DFT results

the CoSi2(001)/Pca2_1-Hf0.5Zr0.5O2(001)/CoSi2(001) junction in short circuit with Si termination of both electrodes (8 cation planes thick, ordered alloy, fluorite-type CoSi2 strained to fit the film, abrupt single-domain model, polarization counted from cubic fluorite, with 1/2 H added for each outermost cation at its top interface, polarized away from the top interface, at the interface that the polarization points away from) was studied in r2SCAN+rVV10 (remark: not checked against measurements; the electrode is strained by up to 5.1%), where its Δz_max of the film's O beyond its outermost cations equals 1.27 Å.
Within r2SCAN+rVV10, the Mo(110)/w-Al0.67Sc0.33N(0001)/Mo(110) capacitor in short circuit (8 cation planes thick, ordered alloy with zigzag chains of the rarer cation, bcc Mo strained to fit the film, abrupt single-domain model, with 1/3 N removed and 1/3 O added for each outermost cation at its top interface, polarized away from the top interface, at the interface that the polarization points away from) (remark: not checked against measurements) is found to have a Δz_max of the film's O beyond its outermost cations of 0.37 Å.